Computed values

Calculations on interstitial O in amorphous InGaZnO4 of low density (5.24 g/cm³) with r2SCAN meta-GGA (remark: a learned potential made the glass; not checked against measurements, and a related check on crystals missed) yield a σ[ε(0/-2)], site-to-site of 0.18 eV and a std. dev. among sites of the 0/-2 transition energy level w.r.t. the VBM of 0.19 eV.